We ran r²SCAN+rVV10 on amorphous Si–La–Al–O–N (23.6 at.% Si, 10.2 at.% La, 6.9 at.% Al, 32.7 at.% O and 26.7 at.% N) (remark: a learned potential made the glass) and found that its mean Born effective charge of aluminum is 2.76 e, its mean Born effective charge of lanthanum is 4.00 e, its mean Born effective charge of nitrogen is -2.43 e, its mean Born effective charge of oxygen is -2.09 e and its mean Born effective charge of silicon is 3.13 e.
We ran r²SCAN+rVV10 on amorphous Sn76Zn14In10 oxide (remark: a learned potential made the glass) and found that its mean Born effective charge of indium is 3.42 e, its mean Born effective charge of oxygen is -2.10 e, its mean Born effective charge of tin is 4.13 e and its mean Born effective charge of zinc is 2.25 e.
We ran r²SCAN+rVV10 on amorphous SiN0.724 (ρ = 2.467 g/cm³) (remark: a learned potential made the glass) and found that its mean Born effective charge of nitrogen is -2.92 e and its mean Born effective charge of silicon is 2.11 e.
We ran r²SCAN+rVV10 on amorphous SiSbTeSe (atomic ratio Si:Sb:Te:Se = 13:20:35:32) (remark: a learned potential made the glass) and found that its mean Born effective charge of antimony is 3.06 e, its mean Born effective charge of selenium is -1.72 e, its mean Born effective charge of silicon is 2.50 e and its mean Born effective charge of tellurium is -1.00 e.
We ran r²SCAN+rVV10 on amorphous Ge42Si14Te27Se17 (remark: a learned potential made the glass) and found that its mean Born effective charge of germanium is 1.15 e, its mean Born effective charge of selenium is -1.92 e, its mean Born effective charge of silicon is 1.61 e and its mean Born effective charge of tellurium is -1.40 e.
When amorphous Ga–Ge–Si–O (19 at.% Ga, 10.2 at.% Ge, 7.3 at.% Si and 63.5 at.% O) is calculated with r²SCAN+rVV10 (remark: a learned potential made the glass), the mean Born effective charge of gallium is 2.89 e, the mean Born effective charge of germanium is 3.34 e, the mean Born effective charge of oxygen is -1.78 e and the mean Born effective charge of silicon is 3.28 e.
When amorphous In–Si–W–O (26.4 at.% In, 5.1 at.% Si, 4.7 at.% W and 63.8 at.% O) is calculated with r²SCAN+rVV10 (remark: a learned potential made the glass), the mean Born effective charge of indium is 3.36 e, the mean Born effective charge of oxygen is -2.08 e, the mean Born effective charge of silicon is 3.38 e and the mean Born effective charge of tungsten is 5.66 e.
When amorphous Ta80Hf13Si7 oxide is calculated with r²SCAN+rVV10 (remark: a learned potential made the glass), the mean Born effective charge of hafnium is 5.54 e, the mean Born effective charge of oxygen is -2.42 e, the mean Born effective charge of silicon is 4.01 e and the mean Born effective charge of tantalum is 6.02 e.
We ran r²SCAN+rVV10 on amorphous Sn–Si–O (23.7 at.% Sn, 9.7 at.% Si and 66.7 at.% O) (remark: a learned potential made the glass) and found that its mean Born effective charge of oxygen is -1.90 e, its mean Born effective charge of silicon is 3.41 e and its mean Born effective charge of tin is 3.96 e.
When amorphous Hf–Zr–O–N (31 at.% Hf, 3.1 at.% Zr, 61.3 at.% O and 4.6 at.% N) is calculated with r²SCAN+rVV10 (remark: a learned potential made the glass), the mean Born effective charge of hafnium is 5.00 e, the mean Born effective charge of nitrogen is -3.12 e, the mean Born effective charge of oxygen is -2.55 e and the mean Born effective charge of zirconium is 5.03 e.
When amorphous Hf–Lu–O–N (35.2 at.% Hf, 3.9 at.% Lu, 30.5 at.% O and 30.5 at.% N) is calculated with r²SCAN+rVV10 (remark: a learned potential made the glass), the mean Born effective charge of hafnium is 4.89 e, the mean Born effective charge of lutetium is 3.81 e, the mean Born effective charge of nitrogen is -3.36 e and the mean Born effective charge of oxygen is -2.76 e.
When amorphous Zr–Hf–La–O (21.2 at.% Zr, 10.8 at.% Hf, 1.7 at.% La and 66.4 at.% O) is calculated with r²SCAN+rVV10 (remark: a learned potential made the glass), the mean Born effective charge of hafnium is 5.01 e, the mean Born effective charge of lanthanum is 4.41 e, the mean Born effective charge of oxygen is -2.56 e and the mean Born effective charge of zirconium is 5.13 e.
We ran r²SCAN+rVV10 on amorphous Si36H35N29 at 2.274 g/cm³ (remark: a learned potential made the glass) and found that its mean Born effective charge of hydrogen is -0.46 e, its mean Born effective charge of nitrogen is -2.52 e and its mean Born effective charge of silicon is 2.48 e.
When amorphous Si–Al–Zr–B–O–N (24.1 at.% Si, 5.9 at.% Al, 5.1 at.% Zr, 4.4 at.% B, 33.2 at.% O and 27.2 at.% N) is calculated with r²SCAN+rVV10 (remark: a learned potential made the glass), the mean Born effective charge of aluminum is 2.85 e, the mean Born effective charge of boron is 2.12 e, the mean Born effective charge of nitrogen is -2.31 e, the mean Born effective charge of oxygen is -1.99 e, the mean Born effective charge of silicon is 3.32 e and the mean Born effective charge of zirconium is 4.47 e.
We ran r²SCAN+rVV10 on amorphous La–O–B–Si–Mg (8.1 at.% La, 57.3 at.% O, 15 at.% B, 3.1 at.% Si and 16.5 at.% Mg) (remark: a learned potential made the glass) and found that its mean Born effective charge of boron is 2.10 e, its mean Born effective charge of lanthanum is 3.92 e, its mean Born effective charge of magnesium is 2.05 e, its mean Born effective charge of oxygen is -1.85 e and its mean Born effective charge of silicon is 2.98 e.
We ran r²SCAN+rVV10 on amorphous SiN:H (50 at.% Si, 35 at.% N and 15 at.% H, ρ = 2.273 g/cm³) (remark: a learned potential made the glass) and found that its mean Born effective charge of hydrogen is -0.43 e, its mean Born effective charge of nitrogen is -2.77 e and its mean Born effective charge of silicon is 2.08 e.
We ran r²SCAN+rVV10 on amorphous Al–Ti–O (22.6 at.% Al, 14.5 at.% Ti and 62.9 at.% O) (remark: a learned potential made the glass) and found that its mean Born effective charge of aluminum is 3.08 e, its mean Born effective charge of oxygen is -2.17 e and its mean Born effective charge of titanium is 4.62 e.
We ran r²SCAN+rVV10 on amorphous Hf–Mg–La–O (27.3 at.% Hf, 6.8 at.% Mg, 1.8 at.% La and 64.1 at.% O) (remark: a learned potential made the glass) and found that its mean Born effective charge of hafnium is 4.89 e, its mean Born effective charge of lanthanum is 4.31 e, its mean Born effective charge of magnesium is 2.14 e and its mean Born effective charge of oxygen is -2.43 e.
We ran r²SCAN+rVV10 on amorphous Si–Y–B–O (24.6 at.% Si, 5.6 at.% Y, 4.9 at.% B and 64.9 at.% O) (remark: a learned potential made the glass) and found that its mean Born effective charge of boron is 2.19 e, its mean Born effective charge of oxygen is -1.69 e, its mean Born effective charge of silicon is 3.24 e and its mean Born effective charge of yttrium is 3.49 e.
When amorphous GeTeSe (atomic ratio Ge:Te:Se = 26:39:35) is calculated with r²SCAN+rVV10 (remark: a learned potential made the glass), the mean Born effective charge of germanium is 2.39 e, the mean Born effective charge of selenium is -1.41 e and the mean Born effective charge of tellurium is -0.30 e.
When amorphous Hf73Ba27 oxynitride with 49% N is calculated with r²SCAN+rVV10 (remark: a learned potential made the glass), the mean Born effective charge of barium is 2.83 e, the mean Born effective charge of hafnium is 4.39 e, the mean Born effective charge of nitrogen is -3.10 e and the mean Born effective charge of oxygen is -2.61 e.
We ran r²SCAN+rVV10 on amorphous SbTeSe (atomic ratio Sb:Te:Se = 59:23:18) (remark: a learned potential made the glass) and found that its mean Born effective charge of antimony is 1.79 e, its mean Born effective charge of selenium is -2.89 e and its mean Born effective charge of tellurium is -2.47 e.
When amorphous Hf–Si–Zr–O (21.3 at.% Hf, 7.3 at.% Si, 4.7 at.% Zr and 66.7 at.% O) is calculated with r²SCAN+rVV10 (remark: a learned potential made the glass), the mean Born effective charge of hafnium is 4.90 e, the mean Born effective charge of oxygen is -2.32 e, the mean Born effective charge of silicon is 3.59 e and the mean Born effective charge of zirconium is 5.04 e.
When amorphous Si–Mg–Al–O (22.4 at.% Si, 12.5 at.% Mg, 3 at.% Al and 62 at.% O) is calculated with r²SCAN+rVV10 (remark: a learned potential made the glass), the mean Born effective charge of aluminum is 2.70 e, the mean Born effective charge of magnesium is 2.05 e, the mean Born effective charge of oxygen is -1.67 e and the mean Born effective charge of silicon is 3.11 e.
When amorphous In–Zn–Sn–O (16 at.% In, 14.7 at.% Zn, 10.2 at.% Sn and 59.1 at.% O) is calculated with r²SCAN+rVV10 (remark: a learned potential made the glass), the mean Born effective charge of indium is 3.26 e, the mean Born effective charge of oxygen is -2.11 e, the mean Born effective charge of tin is 3.98 e and the mean Born effective charge of zinc is 2.17 e.
When amorphous Zr–Hf–O (19 at.% Zr, 14.3 at.% Hf and 66.7 at.% O) is calculated with r²SCAN+rVV10 (remark: a learned potential made the glass), the mean Born effective charge of hafnium is 5.07 e, the mean Born effective charge of oxygen is -2.56 e and the mean Born effective charge of zirconium is 5.17 e.
When amorphous Ti79Pb21 oxide is calculated with r²SCAN+rVV10 (remark: a learned potential made the glass), the mean Born effective charge of oxygen is -2.66 e, the mean Born effective charge of lead is 3.43 e and the mean Born effective charge of titanium is 5.11 e.
When amorphous Ge15Te50Se35 is calculated with r²SCAN+rVV10 (remark: a learned potential made the glass), the mean Born effective charge of germanium is 2.52 e, the mean Born effective charge of selenium is -1.32 e and the mean Born effective charge of tellurium is 0.17 e.
When amorphous Hf–La–Al–O (20.1 at.% Hf, 8.3 at.% La, 7.6 at.% Al and 64 at.% O) is calculated with r²SCAN+rVV10 (remark: a learned potential made the glass), the mean Born effective charge of aluminum is 2.86 e, the mean Born effective charge of hafnium is 4.84 e, the mean Born effective charge of lanthanum is 4.20 e and the mean Born effective charge of oxygen is -2.40 e.
When amorphous Zr–Al–Hf–O (16.9 at.% Zr, 11.3 at.% Al, 7 at.% Hf and 64.8 at.% O) is calculated with r²SCAN+rVV10 (remark: a learned potential made the glass), the mean Born effective charge of aluminum is 3.01 e, the mean Born effective charge of hafnium is 4.93 e, the mean Born effective charge of oxygen is -2.37 e and the mean Born effective charge of zirconium is 5.05 e.
We ran r²SCAN+rVV10 on amorphous Al–Hf–O–N (23.6 at.% Al, 18.5 at.% Hf, 29 at.% O and 29 at.% N) (remark: a learned potential made the glass) and found that its mean Born effective charge of aluminum is 2.80 e, its mean Born effective charge of hafnium is 4.51 e, its mean Born effective charge of nitrogen is -2.80 e and its mean Born effective charge of oxygen is -2.36 e.
We ran r²SCAN+rVV10 on amorphous Al–Mg–O–N (30.4 at.% Al, 14.3 at.% Mg, 45.9 at.% O and 9.4 at.% N) (remark: a learned potential made the glass) and found that its mean Born effective charge of aluminum is 2.56 e, its mean Born effective charge of magnesium is 2.01 e, its mean Born effective charge of nitrogen is -2.16 e and its mean Born effective charge of oxygen is -1.88 e.